Simulation summary

Within DFT-PBEsol, ordered Sr₀.₅Ca₀.₅AgO₂ in No. 15 is found to have an energy relative to the P-1 order of 1.580 meV/atom.